First-principles data

Calculations on ordered In$_{1.5}$Ga$_{0.5}$O$_{3}$ in Ia$\bar{3}$ with hybrid DFT (HSE06) yield a theoretical electronic band gap of 2.75 eV.
With hybrid DFT (HSE06), we obtain for K$_{7}$Na$_{7}$Nb$_{12}$O$_{28}$Ta$_{2}$ in P$\bar{3}$ a theoretical electronic band gap of 2.18 eV.
With DFT (r2SCAN), we obtain for Sc3In3N2O2F20 in P-1 a theoretical electronic band gap of 2.98 eV.
Calculations on O$_{3}$RuTl in R$\bar{3}$ with hybrid DFT (HSE06) yield a theoretical electronic band gap of 2.03 eV.
Calculations on LaMn$_{2}$N$_{3}$Ni in P6$_{3}$22 with DFT (r2SCAN) yield a theoretical electronic band gap of 0.00 eV.
With r2SCAN+rVV10, we obtain for O$_{5}$RuW in C2 a theoretical electronic band gap of 0.00 eV.
With r2SCAN+rVV10, we obtain for BiO$_{6}$Sc$_{3}$ in Pbcm a theoretical electronic band gap of 4.06 eV.
Calculations on LiRhS$_{2}$ in R$\bar{3}$m with r2SCANh yield a theoretical electronic band gap of 1.83 eV.
Calculations on As$_{4}$Ca$_{4}$Hf in C2/m with DFT (r2SCAN) yield a theoretical electronic band gap of 0.09 eV.
With DFT (r2SCAN), we obtain for CTi$_{6}$ in R$\bar{3}$ a theoretical electronic band gap of 0.00 eV.
Calculations on MgS (magnesium monosulfide) in P6$_{3}$/m with DD-RSH-CAM yield a theoretical electronic band gap of 4.76 eV.
Calculations on Mo$_{6}$Se$_{8}$Ti in P$\bar{1}$ with hybrid DFT (HSE06) yield a theoretical electronic band gap of 0.33 eV.
With r2SCAN+rVV10, we obtain for O$_{5}$SiSn$_{2}$Zn in P2$_{1}$/c a theoretical electronic band gap of 1.83 eV.
With DFT (r2SCAN), we obtain for GeS$_{2}$ (germanium disulphide) in Cmcm a theoretical electronic band gap of 0.00 eV. Experimentally, GeS2 (amorphous) has an optical gap of 3.2 eV (298 K, approximate).
With r2SCAN+U, we obtain for O$_{3}$TiZr in P$\bar{1}$ a theoretical electronic band gap of 1.03 eV.
Calculations on KFeO2 in Pna21 with r2SCAN+U yield a theoretical electronic band gap of 3.07 eV.
With DFT-PBEsol, we obtain for NNb$_{3}$ in C222$_{1}$ a theoretical electronic band gap of 0.00 eV.
With DFT (r2SCAN), we obtain for GaSrTe$_{4}$Y in P$\bar{3}$1m a theoretical electronic band gap of 1.25 eV.
With DFT (r2SCAN), we obtain for B$_{2}$CrN$_{2}$WZr$_{2}$ in Amm2 a theoretical electronic band gap of 0.00 eV.
With r2SCAN+rVV10, we obtain for InBS3 in R-3 a theoretical electronic band gap of 0.19 eV.
With DFT (r2SCAN), we obtain for Hf$_{2}$NNi$_{5}$ in P$\bar{3}$ a theoretical electronic band gap of 0.00 eV.
Calculations on Al$_{3}$Si in P2$_{1}$/m with DFT (r2SCAN) yield a theoretical electronic band gap of 0.00 eV.
With r2SCAN+rVV10, we obtain for La$_{2}$O$_{5}$Pt in C2/m a theoretical electronic band gap of 1.89 eV.
With hybrid DFT (HSE06), we obtain for Ag$_{2}$Cu$_{3}$O$_{6}$ in P$\bar{1}$ a theoretical electronic band gap of 0.75 eV.
With DFT (r2SCAN), we obtain for GaN$_{6}$Ta$_{3}$ in P2$_{1}$/m a theoretical electronic band gap of 1.48 eV.
With DFT (r2SCAN), we obtain for B$_{2}$Co$_{13}$Ir$_{4}$ in Cmmm a theoretical electronic band gap of 0.00 eV.
Calculations on Ag$_{2}$Au$_{4}$Ra in C2/m with DFT (r2SCAN) yield a theoretical electronic band gap of 0.00 eV.
With r2SCAN+rVV10, we obtain for ordered NiSe$_{0.5}$S$_{0.5}$ in P4/nmm a theoretical electronic band gap of 0.00 eV.
Calculations on N$_{3}$TiW in Imm2 with DFT (r2SCAN) yield a theoretical electronic band gap of 0.00 eV.
Calculations on Cs$_{2}$SnZn in Cmcm with DD-r2SCANH with spin-orbit coupling yield a theoretical electronic band gap of 1.31 eV.
With DFT (r2SCAN), we obtain for ScGa3O6 in Pna21 a theoretical electronic band gap of 3.93 eV.
Calculations on Bi2O3 in I-43d with DD-r2SCANH with spin-orbit coupling yield a theoretical electronic band gap of 4.61 eV. In experiments on Bi2O3 (P21/c), the band gap is 2.8 eV (approximate).